DFT results

compound, system, functional, remark, "In 1s binding energy shift in the initial-state approximation, relative to the In mean in the pristine film [eV]", "In 1s BE shift (initial state only, same atom, defective minus pristine) [eV]"
amorphous In2O3, "In atom (bonded to 4 O and 1 H; to 5 O without the defect; 1.60 Å from the defect) at an O vacancy holding one H (charge +1; as H on metal; the missing O was bonded to 3 In; nearest metals In at 1.6 Å, In at 2.2 Å, In at 2.4 Å, In at 3.1 Å and In at 3.8 Å)", r2SCAN, "not checked against measurements; a learned potential made the glass; includes a lasting rearrangement of the glass; without the cell's charged background, about 0.2 eV higher per unit of positive charge; with the core hole its sign may differ", 0.26, 0.41